Simulation summary

Compound & Space group & System & Functional & Remark & Calculated minimum direct band gap [eV] & observed \\
\hline
MgYbGe(100) surface & Pnma, no. 62 & film 3.6 angstroms in thickness & GGA-PBEsol & doubtful: the gap is so narrow that the bands may be crossed or inverted & 0.037 & - \\
scheelite-type yttrium orthovanadate(101) surface & - & film 9.1 angstroms in thickness & AM05 & - & 3.222 & bulk YVO4 (I41/amd): band gap 3.8 eV \\